First-principles data

(001)-oriented polar orthorhombic Hf0.5Zr0.5O2 (space group Pca2_1) between short-circuited (110)-oriented molybdenum electrodes (film thickness 8 cation layers, ordered cations, bcc Mo constrained to the film's in-plane lattice, abrupt junctions, one domain, P vs. cubic fluorite, top interface fully Al-substituted in its last cation plane and deficient by 1/2 O per cation of that plane, P towards the substituted interface) was studied in LDA on r2SCAN+rVV10 geometries (remark: not checked against measurements), where its change in the top electron barrier on going from the stoichiometric to the off-stoichiometric interface equals -0.40 eV.